Calculated properties

Formula & Case & Method & Remark & Result \\
\hline
clean Cu(111) surface & reaction CoCp(CO)2 → Co(C5H5)(CO)* + CO* (CoCp(CO)2 = dicarbonyl(cyclopentadienyl)cobalt) at a full inhibitor layer of acetylacetone (enol) (bound by Hacac → C5H7O2* + ½ H2; 2.7 per nm²), 1.48 nm² periodic slab, gas held at 10 Pa & transition-state theory on optB88-vdW//r²SCAN+rVV10 & not checked against measurements; a higher saddle may lie on the way; the inhibitors move aside, over an unknown barrier; the product can fall back, so it assumes a further step that takes 1 s; with estimated vibrations & log10 of the net rate per site in s⁻¹ at 150 °C, ignoring competing reactions -7.8; log10 of the net rate per site in s⁻¹ at 250 °C, ignoring competing reactions -8.9; log10 of the net rate per site in s⁻¹ at 350 °C, ignoring competing reactions -9.6 \\
amorphous SiO$_{2}$ surface with an OH density of 4.1 nm⁻² & reaction O-[C3H9Si]* + LaCp3 → O-La(C5H5)2* + [C3H9Si]C5H5 (LaCp3 = tris(cyclopentadienyl)lanthanum) at a full inhibitor layer of (dimethylamino)trimethylsilane (bound by SiMe3(NMe2) + H* → SiC3H9* + C2H7N; 2.8 per nm²), less one molecule per cell,, 1.45 nm² periodic slab, gas held at 10 Pa & transition-state theory on HSE06-D3(BJ)//r²SCAN+rVV10 & not checked against measurements; one patch of a glass that a learned potential made; the slab has a lower form; with estimated vibrations & log10 of the net rate per site in s⁻¹ at 150 °C, ignoring competing reactions -29.4; log10 of the net rate per site in s⁻¹ at 250 °C, ignoring competing reactions -24.2; log10 of the net rate per site in s⁻¹ at 350 °C, ignoring competing reactions -20.7 \\
amorphous HfO$_{2}$ surface with an OH density of 6.7 nm⁻² & reaction O-H* + HfCl4 → O-HfCl3* + HCl at a full inhibitor layer of CF3C2H4SH (bound by CF3C2H4SH + OH* → C3H4SF3* + H2O; 3.3 per nm²), 1.19 nm² periodic slab, gas held at 10 Pa & transition-state theory on HSE06-D3(BJ)//r²SCAN+rVV10 & not checked against measurements; an unconfirmed saddle; one patch of a glass that a learned potential made; the separated products may be too high; with estimated vibrations & log10 of the net rate per site in s⁻¹ at 150 °C, ignoring competing reactions 4.2; log10 of the net rate per site in s⁻¹ at 250 °C, ignoring competing reactions 4.1; log10 of the net rate per site in s⁻¹ at 350 °C, ignoring competing reactions 4.1 \\
clean W(110) surface & reaction Hf(MeCp)2Me2 → Hf(MeCp)Me2* + MeCp* (Hf(MeCp)2Me2 = dimethylbis(methylcyclopentadienyl)hafnium) at a full inhibitor layer of aniline (bound by aniline → C6H6N* + ½ H2; 2.7 per nm²), 1.48 nm² periodic slab, gas held at 10 Pa & transition-state theory on r²SCAN+rVV10 & not checked against measurements; from a constrained structure, not a true saddle; the final products' energy is unknown; the inhibitors move aside, over an unknown barrier; with estimated vibrations & log10 of the net rate per site in s⁻¹ at 150 °C, ignoring competing reactions -60.0; log10 of the net rate per site in s⁻¹ at 250 °C, ignoring competing reactions -49.2; log10 of the net rate per site in s⁻¹ at 350 °C, ignoring competing reactions -41.8 \\
amorphous Al$_{2}$O$_{3}$ surface with an OH density of 7.2 nm⁻² & reaction [C7H5O2]* + MoCl5 → Cl* + [C7H5O2]MoCl4* at a full inhibitor layer of benzoic acid (bound by PhCOOH + OH* → C7H5O2* + H2O; 4.5 per nm²), less one molecule per cell,, 1.11 nm² periodic slab, gas held at 10 Pa & transition-state theory on optB88-vdW//r²SCAN+rVV10 & not checked against measurements; a chelated product may be lower; a product has no bond to the surface, and might desorb; from a constrained structure, not a true saddle; one patch of a glass that a learned potential made; other bonds change too; the product can fall back, so it assumes a further step that takes 1 s; the slab has a lower form; with estimated vibrations & log10 of the net rate per site in s⁻¹ at 250 °C, ignoring competing reactions -15.3; log10 of the net rate per site in s⁻¹ at 400 °C, ignoring competing reactions -15.0; log10 of the net rate per site in s⁻¹ at 550 °C, ignoring competing reactions -14.8 \\
bare TiN(100) & reaction Ru(EtCp)(NC4H4) → C11H12NRu* + H* (by C-H scission, with the H going to the surface's N; Ru(EtCp)(NC4H4) = (ethylcyclopentadienyl)(pyrrolyl)ruthenium), 1.16 nm² cell, gas at 10 Pa & transition-state theory on rev-vdW-DF2//r²SCAN+rVV10 & this method missed its lab check on sticking probabilities; a lower, reacted state exists; crowded by its periodic images; the product can fall back, so it assumes a further step that takes 1 s; with estimated vibrations & log10 of the net rate per site in s⁻¹ at 150 °C, ignoring competing reactions -9.0; log10 of the net rate per site in s⁻¹ at 250 °C, ignoring competing reactions -8.5; log10 of the net rate per site in s⁻¹ at 350 °C, ignoring competing reactions -9.4; log10 of the net rate per site in s⁻¹ at 450 °C, ignoring competing reactions -10.0 \\
clean Ru(0001) surface & reaction MoO2(acac)2 → MoO(acac)2* + O* (MoO2(acac)2 = bis(acetylacetonato)dioxomolybdenum), 1.57 nm² periodic slab, gas held at 10 Pa & transition-state theory on optB88-vdW//r²SCAN+rVV10 & r2SCAN+rVV10 missed its lab check on sticking probabilities; a bond of the adsorbed molecule is much longer than in the gas; an unconfirmed saddle; other bonds change too; the product can fall back, so it assumes a further step that takes 1 s; with estimated vibrations & log10 of the net rate per site in s⁻¹ at 150 °C, ignoring competing reactions 1.4; log10 of the net rate per site in s⁻¹ at 250 °C, ignoring competing reactions 1.2; log10 of the net rate per site in s⁻¹ at 350 °C, ignoring competing reactions 1.0; log10 of the net rate per site in s⁻¹ at 450 °C, ignoring competing reactions 0.9 \\
hydroxylated wurtzite ZnO(0001), with 5.6 bridging OH per nm² & reaction [C6H6N]* + MoO2Cl2 → Cl* + [C6H6N]MoO2Cl at a full inhibitor layer of aniline (bound by aniline + OH* → C6H6N* + H2O; 4.9 per nm²), less one molecule per cell,, 1.44 nm² cell, gas at 10 Pa & transition-state theory on r²SCAN+rVV10 & not checked against measurements; an unconfirmed saddle; the polar slab has an unscreened field; with estimated vibrations & log10 of the net rate per site in s⁻¹ at 250 °C, ignoring competing reactions 3.2; log10 of the net rate per site in s⁻¹ at 400 °C, ignoring competing reactions 2.2; log10 of the net rate per site in s⁻¹ at 550 °C, ignoring competing reactions 1.5 \\
amorphous Si$_{3}$N$_{4}$ with 4.3×10¹⁴ cm⁻² NH$_{2}$ and 4.3×10¹⁴ cm⁻² NH & reaction N-H* + SiHCl3 → N-SiHCl2* + HCl, 1.16 nm² periodic slab, gas held at 10 Pa & transition-state theory on optB88-vdW//r²SCAN+rVV10 & r2SCAN+rVV10 missed its lab check on sticking probabilities; a lower path may exist; an adduct forms first, over the path's highest saddle; includes a surface proton's move; its edge-sharing tetrahedra may be unusually reactive; one patch of a glass that a learned potential made; the adsorbed by-product has given its proton to another atom; the slab has a lower form & log10 of the net rate per site in s⁻¹ at 150 °C, ignoring competing reactions 1.9; log10 of the net rate per site in s⁻¹ at 250 °C, ignoring competing reactions 1.4; log10 of the net rate per site in s⁻¹ at 350 °C, ignoring competing reactions 1.1; log10 of the net rate per site in s⁻¹ at 450 °C, ignoring competing reactions 0.8 \\